- Sn solute atom at the [001] symmetric tilt Σ5 (310) grain boundary in face-centred cubic Au, one solute atom per 0.54 nm²: r²SCAN (remark: not checked against measurements) FS segregation energy with the solute in its most stable site on either fracture surface, substitutional site in bulk Au as zero (negative = bound) -1.11 eV